First-principles data

With r2SCAN meta-GGA, we obtain for Co6MgB6 (Cmmm) an E_form of -0.23 eV per atom. With r2SCAN+rVV10, we obtain for CuMnP (P4/nmm) a calculated smallest direct band-gap energy Eg,dir of 0.88 eV. With r2SCAN meta-GGA, we obtain for Ag4KAsO4 (F-43m) an atomic volume of 16.8 A^3/atom. With r2SCAN meta-GGA, we obtain for Ni3Li2P3 (P4/nmm) a crystallographic density Dx of 4.54 g/cm^3, an energy relative to the most stable decomposition products of 24 meV/atom, a cohesive energy per atom of 4.06 eV per atom and a D(EF) of 0.55 per eV per atom.